DFT results

Calculations on intermetallic CaCu₄In [F4̄3m, cubic] (+0.75% uniaxial strain along [001]) with GGA-PBEsol yield a volume of 15.2 Å³/atom.

With HSE03, we obtain for ordered HgS₀.₂₅Te₀.₇₅ [C2/m, monoclinic] a volume of 26.6 Å³/atom.